Simulation summary

| Crystal | Space group | Case | Theory | Remark | Result |
|---|---|---|---|---|---|
| TiAl3 | I4/mmm | Mg migration by the vacancy mechanism, on Al's site, paired with a vacancy of Al | optB86b-vdW on r2SCAN geometries | the same calculation in r2SCAN missed its lab check; an upper bound | activation energy for diffusion with a frozen-in vacancy concentration 0.72 eV |
| H:Si₀.₅Ge₀.₅(100)-(2×1) with both atoms of every dimer singly H-terminated | - | O atom (in C2H5O2; bonded to C, and to Si of the surface) of reacted acetic acid (turned into C2H5O2 (with H from the slab, on Si)), coverage 0.82 × 10¹⁴ cm⁻² | HSE06 ΔSCF on r2SCAN+rVV10 geometries | one random arrangement of the alloy; other products may be lower | O 1s binding energy (referenced to the vacuum level of the adsorbate-free surface, calibrated to one measured line) 536.36 eV |
| missing oxygen atom near the interface of o-Hf₀.₅Zr₀.₅O₂(100) on a-SiO₂ | - | site bonded to 1 Hf and 1 Zr, 0.4 Å on the orthorhombic Hf₀.₅Zr₀.₅O₂ side of interface 2 | r²SCAN | one site in one model; the same calculation in HSE06 missed its lab check | Hubbard U of the defect level, U_eff, with q = +1 as the middle charge state -0.08 eV |
| Rh | #225 | (111)[11-2] shear at a constant hydrostatic pressure of 4 GPa, other stress components relaxed, stress and strain relative to the hydrostatic state | PBEsol | - | Cauchy shear stress at 15.7% shear strain 14.5 GPa; Cauchy shear stress at 17.5% shear strain 14.3 GPa; Cauchy shear stress at 21% shear strain 12.4 GPa |
| the transition state of the gas-phase silylation HfF4 + Si2H6 → Hf(SiH3)F3 + SiH3F | - | singlet path | ωB97X-D3(BJ) | - | r(Si–F) for the bond being formed 1.73 Å; Mayer bond order between the bond-forming Si and F atoms 0.73 |
| 4H-SiC | - | Ti interstitial (Tiᵢ), 4H polytype, charge +1, spin 3/2, about C3v symmetry, nucleus: Ti with 6 C at 2.12 to 2.34 Å and 6 Si at 2.22 to 2.47 Å, part of the defect and with the most spin | PBEsol on HSE06 geometries | not checked against measurements | CQ(⁴⁷Ti) 11.2 MHz |
| OH-terminated amorphous SiO₂ (4.1 OH nm⁻²) | - | reaction O-H* + HfI4 → O-HfI3* + HI, simulation cell cross-section 1.45 nm² | HSE06-D3(BJ)//r2SCAN+rVV10 | not checked against measurements; one patch of a glass that a learned potential made; the slab has a lower form | E(adsorbed products) − E(separated reactants) -1.08 eV; ΔE_rxn (separated reactants → separated products) -0.67 eV; ΔE_des (gaseous product) 0.41 eV |
| amorphous InGaZnO4 of low density (5.24 g/cm³) | - | In atom (bonded to 5 O; 3.23 Å from the defect) at an O vacancy (charge +2; the missing O was bonded to 1 In, 1 Ga and 1 Zn; nearest metals Ga at 2.1 Å, In at 2.4 Å, Zn at 2.4 Å, Zn at 2.8 Å and In at 3.2 Å) | LAK on r2SCAN geometries | such values missed their lab check, which had only other elements; a learned potential made the glass | indium-115 quadrupolar coupling C_Q -197 MHz |